DFT results

r2SCAN molecular dynamics predicts that the recoil ejection of HfF from the surface of fluorine-modified reconstructed m-HfO2(001), with O replaced by 2 F (11.4 per 100 Å²) (HfF with its bridging ligands kicked collectively along the outward normal, 3 Hf–O + 3 Hf–F + 1 F–Hf bonds to the surface, Hf depth 1.41 Å below the top atom, cell area 1.06 nm², 0 K) (remark: not checked against measurements) has a residual outward E_trans of escaped HfF4 (est., E_recoil = 32.31 eV) of 10.90 eV.